Calculated properties

Nb12IrAl3 [Pmmm, orthorhombic] by DFT (r2SCAN) => volume per atom 17.3 A^3/atom
La2YSb3 [Immm, orthorhombic] by r2SCAN+rVV10 => volume per atom 33.1 A^3/atom